PET-OMat-S (machine-learned potential) predicts that a neutral sulfur-on-tellurium antisite (site 2 of 5) in Cd<sub>5</sub>ZnSTe<sub>5</sub> (P3m1) (36-atom cell, from the pure elements) has a formation energy of 0.02 eV. r2SCAN+SOC gives a neutral vacancy on the rhodium sublattice (site 1 of 4) in Nb<sub>2</sub>Rh<sub>9</sub>Zn (P4/mmm) (48-atom cell, from the pure elements) (remark: doubtful: it includes the strain energy of another functional's geometry) a formation energy of 2.08 eV. HSE06 gives a neutral Ag-on-Cu antisite in AgCu4In (F-43m) (24-atom cell, from the pure elements) (remark: doubtful: it includes the strain energy of another functional's geometry) a formation energy of 0.57 eV. HSE06 predicts that a neutral C vacancy in a sheet of CBiO3 (40-atom cell, from the pure elements) (remark: doubtful: it includes the strain energy of another functional's geometry) has a formation energy of 9.17 eV. HSE06 gives a neutral Ag vacancy in ScAgSnS4 (Imma) (28-atom cell, from the pure elements) (remark: doubtful: it includes the strain energy of another functional's geometry) a formation energy of 1.95 eV. PBEsol gives a neutral vacancy on the silver sublattice (next to 2 Ag and 10 Au) in Au<sub>7</sub>Ag<sub>5</sub> (C2/m) (36-atom cell, Au-rich) a formation energy of 0.77 eV. r2SCAN-L predicts that a neutral Ca antisite on the Ta site in tetragonal CaTaNO2 (I4/mcm, #140) (40 atoms per supercell, pure elements as reference) (remark: doubtful: it includes the strain energy of another functional's geometry) has a formation energy of 6.53 eV. r²SCAN predicts that a neutral Cr-on-Hf antisite in HfTiCr4 (F-43m) (24-atom cell, from the pure elements) has a formation energy of 1.61 eV. r²SCAN gives a neutral native indium interstitial in InYAl<sub>2</sub>N<sub>4</sub> (P3m1) (under +3% of biaxial strain in the (0001) plane (on the ordered crystal's own axes), 32-atom cell, from the pure elements) (remark: doubtful: it includes the strain energy of another functional's geometry) a formation energy of 4.45 eV. PBEsol gives a neutral Au-on-Ga antisite in Y4AuGaO (P21/m) (28-atom cell, from the pure elements) a formation energy of -0.30 eV. PET-OMat-S (machine-learned potential) predicts that a neutral lead-on-tin antisite (next to 1 Se and 5 Te) in Pb<sub>2</sub>SnSeTe<sub>2</sub> (P1) (24-atom cell, from the pure elements) has a formation energy of -0.23 eV. optPBE-vdW predicts that a neutral Cu vacancy (next to 8 Cu and 2 Si) in CaCu11Si (P-1) (26-atom cell, from the pure elements) (remark: doubtful: it includes the strain energy of another functional's geometry) has a formation energy of 0.52 eV. r²SCAN predicts that a neutral tin-on-scandium antisite in Sc<sub>3</sub>Cu<sub>4</sub>Sn<sub>2</sub> (P31m) (27-atom cell, from the pure elements) has a formation energy of 2.26 eV. r²SCAN predicts that a neutral titanium-on-hafnium antisite in HfTiSe<sub>4</sub> (Imma) (24-atom cell, from the pure elements) has a formation energy of 0.78 eV. LDA predicts that a neutral vacancy on the tellurium sublattice in In<sub>2</sub>TeSe (R-3m) (28-atom cell, from the pure elements) (remark: doubtful: it includes the strain energy of another functional's geometry) has a formation energy of 1.73 eV. PBEsol predicts that a neutral vacancy on the silver sublattice in Sr<sub>5</sub>Pd<sub>2</sub>Ag (Fmmm) (32-atom cell, from the pure elements) (remark: doubtful: it relaxed to a cell whose proportions differ from the given one's by over 8%) has a formation energy of 0.84 eV.